Calculations on hexagonal dipalladium silicide with DFT (r2SCAN) yield a shear modulus of 53 GPa and a Young's modulus of 146 GPa.

With DFT (r2SCAN), we obtain for Ni3RhSi4 (space group Pmn2_1) a density of 6.52 g/cm³, an energy above competing phases of -2 meV/atom, a cohesive energy of 5.33 eV/atom and a states at Fermi level of 0.24 per eV per atom.

Calculations on the (10-10) surface of Sc2InC MAX phase with DFT (r2SCAN) yield a surface energy of 1.20 J/m².

Calculations on Sc2RhGa (space group Fm-3m) with DFT (r2SCAN) yield a density of 6.17 g/cm³, an energy above competing phases of 61 meV/atom, a cohesive energy of 4.90 eV/atom and a states at Fermi level of 0.50 per eV per atom.

With full matrix elements in PBEsol, on HSE06's bands, we obtain for CaSc2Se4 (space group Fd-3m) a hole mobility from full matrix elements of 8 cm²/(V s).

With DFT (r2SCAN), we obtain for Al8SbP7 (space group F-43m) a density of 2.67 g/cm³, an energy above competing phases of 42 meV/atom and a cohesive energy of 4.08 eV/atom.

With r²SCAN with spin-orbit coupling, we obtain for IrGeAs (space group P2_1/c) an inversion energy by r2SCAN (negative if inverted) of 0.55 eV.

Calculations on ZrTa2N4 (space group Cmcm) with DFT (r2SCAN) yield a density of 10.80 g/cm³, a cohesive energy of 7.27 eV/atom and a states at Fermi level of 0.43 per eV per atom.